{"compound": "ZnPt₅Sc₂", "space_group": "Pbam", "method": "DFT-r2SCAN", "NN Pt–Zn separation [Å]": 2.68, "NN Sc–Pt separation [Å]": 2.76}
{"compound": "NpSrO₃", "space_group": "Imma", "method": "r2SCAN+U", "NN Np–O separation [Å]": 2.24, "NN Sr–O separation [Å]": 2.49}
{"compound": "Ag₁₀Si₃S₁₁", "space_group": "P1̄", "method": "DFT-r2SCAN", "NN Si–S separation [Å]": 2.09, "NN Ag–S separation [Å]": 2.41}
{"compound": "AgCe₃S₆", "space_group": "Cmc2₁", "method": "DFT-r2SCAN", "NN Ag–S separation [Å]": 2.50, "NN Ce–S separation [Å]": 2.73}
{"compound": "GaRu₂ScC", "space_group": "Cmcm", "method": "DFT-r2SCAN", "NN Ru–C separation [Å]": 1.83, "NN Sc–C separation [Å]": 2.45, "NN Ru–Ga separation [Å]": 2.49}
{"compound": "Cu2Ge(PO4)2(OH)2·4H2O", "space_group": "P21/c", "method": "DFT-r2SCAN", "NN H–O separation [Å]": 0.97, "NN P–O separation [Å]": 1.53, "NN Ge–O separation [Å]": 1.86, "NN Cu–O separation [Å]": 1.95}
{"compound": "NiMn₂", "space_group": "Pnma", "method": "DFT-r2SCAN", "NN Mn–Ni separation [Å]": 2.49}
{"compound": "AlGa₂La", "space_group": "Cmcm", "method": "DFT-r2SCAN", "NN Ga–Al separation [Å]": 2.72, "NN La–Ga separation [Å]": 3.17}